DFT results

Formula & Space group & System & Functional & DOS within ~0.4 eV of E$_{F}$ [states/eV per atom] \\
\hline
TaNbW$_{2}$ & P4/mmm & $\mathrm{Cr_{Nb}}$, 1 in 8 & r2SCAN+SOC & 0.707 \\